Computed values

At the VASP (PBE, k-mesh) level, OV⁰ with C at a back site in 3C-SiC strained by (+1.2%, +0.6%, +1%) shows a zero-phonon line of 0.9450 eV, a Huang-Rhys factor S of 1.62 and a permanent dipole moment change Δμz of -0.378 D.